Simulation summary

| formula | case | functional | remark | initial-state In 1s core-level binding energy shift relative to the In average in the defect-free film [eV] | initial-state In 1s core-level binding energy shift relative to the same atom in the defect-free structure [eV] |
|---|---|---|---|---|---|
| a-InGaZnO (In:Ga:Zn = 3:1:1) | In atom (with a share of the trapped electrons; neighbours O at 2.12, 2.23, 2.25 and 2.28 Å; H at 2.03 Å; nearest metal Ga at 2.76 Å; 1.98 Å from the defect) at an O vacancy holding one H (charge -1; as H on metal; the missing O was bonded to 3 In and 1 Ga; nearest metals Ga at 1.4 Å, In at 2.0 Å, In at 2.5 Å, In at 3.6 Å and Ga at 3.9 Å) | DFT (r2SCAN) | not checked against measurements; a learned potential made the glass; metals trap two of the electrons, and in HSE06 such forms are almost never as stable as charge +1; without the cell's charged background, about 0.2 eV higher per unit of positive charge; with the core hole its sign may differ | 0.35 | 0.51 |
| a-InGaZnO (In:Ga:Zn = 2:1:1) | In atom (bonded to 6 O; 3.81 Å from the defect) at an O vacancy (charge 0; the missing O was bonded to 4 In; nearest metals In at 1.9 Å, In at 2.2 Å, In at 2.6 Å, In at 2.7 Å and Zn at 3.2 Å) | DFT (r2SCAN) | not checked against measurements; a learned potential made the glass; with the core hole its sign may differ | -0.02 | -0.02 |
| low-density amorphous structure of InGaZnO4 at 4.75 grams per cubic centimetre | In atom (bonded to 5 O; 3.83 Å from the defect) at an O vacancy holding two H (charge +2; as one H on metal and a hydroxyl; the missing O was bonded to 1 In and 3 Zn; nearest metals Zn at 1.9 Å, In at 1.9 Å, Zn at 2.0 Å, Zn at 3.1 Å and Zn at 3.2 Å) | DFT (r2SCAN) | not checked against measurements; a learned potential made the glass; without the cell's charged background, about 0.2 eV higher per unit of positive charge; with the core hole its sign may differ | 0.23 | 0.07 |
| amorphous oxide of In and Zn in the atomic ratio 5:1 | In atom (bonded to 5 O; 3.50 Å from the defect) at interstitial H (charge -1; as H on metal; nearest metals In at 1.9 Å, In at 2.0 Å, In at 2.2 Å, In at 3.2 Å and Zn at 3.3 Å) | DFT (r2SCAN) | not checked against measurements; a learned potential made the glass; usually not the lowest form at this charge; without the cell's charged background, about 0.2 eV higher per unit of positive charge; with the core hole its sign may differ | 0.19 | 0.10 |